DFT results

Compound & Symmetry & Method & Result \\
\hline
Li5AlS4 & P21/m & a calculation of effective masses (r2SCAN on HSE06's structure, without spin-orbit coupling) & energy separation between the VBM and the opposite-spin valence band edge 0.00 eV \\
Li2Pd2Bi & R-3m, No. 166 & r²SCAN & average volume per atom 17 Å^3/atom \\